Simulation summary

When the gas-phase conversion of SiCl₂(OH)₂ to SiCl(OH)₃ via protonolysis by H₂O with release of HCl is calculated with transition-state theory with Eckart tunneling on ωB97M-V//ωB97X-D3(BJ) (remark: this method missed its lab check on rates; part of the path wasn't followed, so the barrier may be higher), the log10 of the bimolecular rate constant in cm³/(molecule·s) at 100 °C (high-pressure limit) is -21.6, the log10 of the bimolecular rate constant in cm³/(molecule·s) at 200 °C (high-pressure limit) is -20.1, the log10 of the bimolecular rate constant in cm³/(molecule·s) at 300 °C (high-pressure limit) is -19.1 and the log10 of the bimolecular rate constant in cm³/(molecule·s) at 400 °C (high-pressure limit) is -18.4.